Computed values

m-HfO<sub>2</sub>, point defect Cu<sub>i</sub>, q = +1 | HSE06 hybrid DFT | distance between Cu and its nearest Hf neighbour: 2.53 Å